Calculated properties

WC predicts that Co₄NiAl₃ in P4mm (remark: doubtful: it includes the strain energy of another functional's geometry) has a formation energy of -0.3 eV per atom. PET-OMat-S (machine-learned potential) predicts that ordered Hg₀.₅Zn₀.₅Te in P3m1 has a formation energy of -0.3 eV per atom. r2SCAN gives CrAs2S4 in P-1 (remark: doubtful: it includes the strain energy of another functional's geometry) a formation energy of -0.3 eV per atom. rSCAN predicts that Ag₂PbSSe₂ in Cmc2₁ (remark: doubtful: it includes the strain energy of another functional's geometry) has a formation energy of -0.2 eV per atom. r2SCAN predicts that AuSnBi in R3̄m (remark: doubtful: it includes the strain energy of another functional's geometry) has a formation energy of 0.0 eV per atom. r2SCAN gives InSc₂CSn in P4/mmm a formation energy of -0.4 eV per atom. SevenNet-l3i5 (machine-learned potential) gives NbZrTi2O8 in P422 a formation energy of -2.9 eV per atom. HSE06 gives Ti₂MnRh₂AuGa₂ in P4̄m2 a formation energy of -0.5 eV per atom. PET-OMat-S (machine-learned potential) gives Sr₂Fe₄GeP₃ in Amm2 a formation energy of -0.7 eV per atom. WC predicts that InAl₂ in P3̄m1 has a formation energy of 0.1 eV per atom. PBEsol predicts that Ga6AlN3Sb4 in R3m has a formation energy of 0.1 eV per atom. HSE06 predicts that V2PdAuS4 in P312 (remark: doubtful: it includes the strain energy of another functional's geometry) has a formation energy of -0.8 eV per atom. LDA gives KHCl₂ in R3̄m (remark: doubtful: it includes the strain energy of another functional's geometry) a formation energy of -1.4 eV per atom. OFR2 predicts that Ru₂PtAl₃ in Cmmm (remark: doubtful: it includes the strain energy of another functional's geometry) has a formation energy of -0.9 eV per atom. MACE-MPA-0+D3(BJ) (machine-learned potential) predicts that InAlO₃ in R3c has a formation energy of -2.5 eV per atom. LDA gives Sr₄PdAg₃ in R3̄m a formation energy of -0.3 eV per atom. r2SCAN predicts that SrP in Fm3̄m has a formation energy of -0.8 eV per atom. AM05 gives UAs₂ in Pnma (remark: doubtful: it includes the strain energy of another functional's geometry) a formation energy of -0.5 eV per atom. Experiment gives UAs2 (P4/nmm) a formation enthalpy of -251 kJ/mol (298 K). LDA predicts that Ba₂TeSe₂ in I4/mmm has a formation energy of -1.7 eV per atom. MACE-MPA-0 (machine-learned potential) predicts that AgAlSe₂ in Ama2 has a formation energy of -0.5 eV per atom. PET-OMat-S (machine-learned potential) gives Sb₂Al₃PAs₄ in Imm2 a formation energy of -0.1 eV per atom. SevenNet-l3i5 (machine-learned potential) predicts that Rh3Pt2Ni in P3m1 (remark: not the ground state) has a formation energy of 0.0 eV per atom. SevenNet-0 (machine-learned potential) gives YGaCl₆ in Fm3̄m a formation energy of -1.7 eV per atom. r2SCAN predicts that Sr2Pt3LiSn4 in P-4m2 has a formation energy of -0.8 eV per atom. r2SCAN gives In9Al3O2 in P-3m1 (remark: doubtful: it includes the strain energy of another functional's geometry) a formation energy of -0.1 eV per atom. PET-OMat-S (machine-learned potential) gives Fe₂S₃N in C2/m (C2/m order with 0% unlike pairs) a formation energy of -0.1 eV per atom. BEEF-vdW predicts that Ta₄MoSe₁₀ in Cm has a formation energy of -0.7 eV per atom. SevenNet-l3i5 (machine-learned potential) gives Cd₃Mg₃Se₂Te₄ in Cm a formation energy of -0.7 eV per atom. PBEsol gives AuAgF₆ in P3 a formation energy of -0.9 eV per atom. TPSS gives Ga₃Al₂N₃Sb₂ in Cm (remark: doubtful: it includes the strain energy of another functional's geometry) a formation energy of -0.3 eV per atom. HSE06 predicts that Si3GeC4 in Cm (Cm order with 33% unlike pairs) has a formation energy of -0.1 eV per atom. LDA predicts that Cd₅S₂SeTe₂ in I4mm has a formation energy of -0.4 eV per atom.